- In3GaTe4 (I-42m), (100) surface, 8.3 Å film: DFT (PBEsol) calculated energy gap 0.41 eV
- manganese(II) selenide (MnSe) (P63/mmc): DFT (PBEsol) (remark: not the ground state) calculated energy gap 0.00 eV; vs observed: MnSe (NaCl type, Fm-3m): band gap 2.5 eV
- InBAlAs3 (Imm2), (100) surface, 9.6 Å film: DFT-LDA calculated energy gap 0.00 eV
- trigonal LN: GW (G0W0 from PBE) calculated energy gap 5.01 eV; vs observed: optical gap 3.8 eV (single crystal, onset of fundamental absorption, approximate)
- zinc-blende HgSe (F-43m), (110) surface, 8.7 Å film: hybrid DFT (HSE06) calculated energy gap 1.31 eV; vs observed: bulk HgSe (F-43m): band gap 0.0 eV (zero-gap material)
- SnGe2O6 (C2/c): DFT-LDA calculated energy gap 2.29 eV
- WCa2N2 (C2/m), (010) surface, 5.2 Å film: DFT (PBE) calculated energy gap 0.00 eV
- Sn2GeSi (C2): hybrid DFT (HSE06) calculated energy gap 0.26 eV
- Pb8Se5S3, 2D sheet: DFT-LDA calculated energy gap 2.31 eV
- zinc-blende boron phosphide, (110) surface, 4.8 Å film: hybrid DFT (HSE06) (remark: doubtful: the step to a band edge, which was taken from another method's bands, may not hold here) calculated energy gap 0.26 eV; vs observed: bulk BP (F-43m): band gap 2.0 eV (298 K)
- H2CrO2 (Cmc21): vdW-DF-cx (remark: not the ground state) calculated energy gap 0.85 eV
- Ga3In3Sb2As4 (Cm), (010) surface, 12.8 Å film: DFT-LDA calculated energy gap 0.48 eV